When the reaction Si(nBu)(OH)3 → Si(nBu)(OH)2* + OH* (Si(nBu)(OH)3 = butyltrihydroxysilane) on bare Cu(111) (0.88 nm² cell) is calculated with r²SCAN+rVV10, the d_TS(Si–O) of the bond cleaved in the reaction is 2.10 angstrom and the lower bound for the imaginary normal-mode frequency of the first-order saddle point is 71 cm⁻¹.